DFT results

1. CF$_{2}$ on Si(100)(2×1) with a single OH and a single H on each dimer, the OH groups aligned on one side of the row, molecularly adsorbed at 0.85 per nm²: RPA@PBEsol//r2SCAN+rVV10 (remark: not checked against measurements; at best metastable, as a reacted form is lower in r2SCAN+rVV10) adsorption energy, negative when adsorption is favourable -0.22 eV
2. EtSH adsorbed on hydroxylated α-Al2O3(0001), with 15.3 bridging OH per nm², coverage 0.73 per nm², intact: rev-vdW-DF2//r2SCAN+rVV10 (remark: not checked against measurements) adsorption energy, negative when adsorption is favourable -0.53 eV
3. adsorbed CF$_{4}$ on a hydroxylated monoclinic HfO$_{2}$(-111) slab with 2.3 terminal OH, 2.3 bridging OH and 2.3 H$_{2}$O per square nanometre, molecularly adsorbed at 0.76 per nm²: HSE06-D3//r2SCAN+rVV10 (remark: not checked against measurements) adsorption energy, negative when adsorption is favourable -0.22 eV
4. AlEt3 adsorbed on amorphous SiO2 with 4.1 Si-CH3 per nm², molecularly adsorbed at 0.69 per nm²: ωB97M-V//r2SCAN+rVV10 (remark: not checked against measurements; one small patch, and a learned potential made the glass; counts from the monomer, though the vapour can be largely dimers; at best metastable, as a reacted form is lower in r2SCAN+rVV10) adsorption energy, negative when adsorption is favourable -1.08 eV
5. RuCp2 adsorbed on Ru(0001) precovered with 7.5 NH per nm², surface cell area 1.59 nm²: rev-vdW-DF2 (remark: this method missed its lab check on clean surfaces) surface binding energy of the adsorbate, E$_{b}$ (negative if bound) -0.79 eV
6. HfCl$_{4}$ on p(2×1)-O/Mo(110), 0.5 ML O in threefold hollows, molecularly adsorbed at 0.89 per nm²: r2SCAN+rVV10 (remark: not checked against measurements; at best metastable, as a reacted form is lower in r2SCAN+rVV10) adsorption energy, negative when adsorption is favourable -2.45 eV
7. CH$_{3}$CH$_{2}$CH$_{2}$CH$_{3}$/CoSi$_{2}$(111) (Si-terminated): r2SCAN+rVV10//rev-vdW-DF2 (remark: the same calculation in rev-vdW-DF2 missed its lab check) surface binding energy of the adsorbate, E$_{b}$ (negative if bound) -0.37 eV, formation energy w.r.t. CH$_{4}$(g) + H$_{2}$(g) 1.84 eV
8. MeOH adsorbed on chlorinated rutile TiO2(110), with 2.6 terminal Cl and 2.6 bridging Cl per nm², molecularly adsorbed at 0.87 per nm²: RPBE-D3//r2SCAN+rVV10 (remark: not checked against measurements; depends on the slab's thickness) adsorption energy, negative when adsorption is favourable -1.14 eV